{"formula": "Ta4ZnB", "sg": "P4/mcc", "xc": "r2SCAN", "unscreened plasma energy of free electrons [eV]": 3.48, "least unscreened plasma energy over polarisations [eV]": 2.75, "lowest plasmon [eV]": 21.23, "sunlight absorbed by an opaque piece [%]": 43, "daylight through a 10 nm film [%]": 20, "width of hyperbolic range [eV]": 0.00}
{"formula": "C12H10O4S2", "sg": "P-1", "xc": "r2SCAN + spin-orbit coupling", "valence spin splitting [meV]": 0.00, "valence spin splitting coefficient α [eV Å]": 0.00, "conduction spin splitting [meV]": 0.00, "conduction spin splitting coefficient α [eV Å]": 0.00}
{"formula": "YPt2Zn4", "sg": "P42/mnm", "xc": "r2SCAN", "formation energy [eV per atom]": -0.72}
{"formula": "Sr2ZnSn2", "sg": "C2/m", "xc": "r2SCAN", "formation energy [eV per atom]": -0.65}
{"formula": "Ti3VSb2(PO4)6", "sg": "R3", "xc": "r2SCAN+U", "electrons per atom (filled shells, Sb 5p)": 1.3, "band centre from the valence band top (filled shells, Sb 5p) [eV]": -7.23, "electrons per atom (filled shells, P 3p)": 1.0, "band centre from the valence band top (filled shells, P 3p) [eV]": -8.15, "electrons per atom (filled shells, O 2p)": 4.9, "band centre from the valence band top (filled shells, O 2p) [eV]": -6.03}
{"formula": "C9H11Cl3N2O5", "sg": "P-1", "xc": "r2SCAN+rVV10", "energy above hull [meV/atom]": 343, "cohesive energy [eV/atom]": 4.47, "density [g/cm³]": 1.73}
{"formula": "Mn2O3", "sg": "C2/c", "xc": "HSE06", "theoretical least direct gap [eV]": 2.57, "experimental value": "Mn2O3 (ζ, perovskite, P-1): band gap = 0.45 eV (direct)"}
{"formula": "NiFeTe", "sg": "P-3m1", "xc": "HSE06", "theoretical band gap [eV]": 0.00}